Computed values

r²SCAN+rVV10 gives antipolar orthorhombic (Pbca) HfO2 doped with 6.25 cat.% Sr, charge-compensated by oxygen vacancies on 3.12% of the O sites (film constrained in plane to the (111) net of the polar phase, biaxially strained by 0%, own lowest-energy orientation, alloy modeled by one Hf30Sr2O62 SQS) (remark: not checked against measurements) a pseudocubic short-axis length of 5.024 angstrom, an intermediate pseudo-cubic cell parameter of 5.118 angstrom and a largest of the three pseudocubic cell lengths of 5.249 angstrom.